First-principles data

compound	symmetry	system	method	theoretical band-gap energy [eV]
Ir₃Co	I4/mmm, No. 139	using the CoPt₃ cell parameters	HISS	0.00
Zn₄MgS₄Te	I-4m2, No. 119	using the MgCd₄S₄Te cell parameters	DFT (r2SCAN)	1.15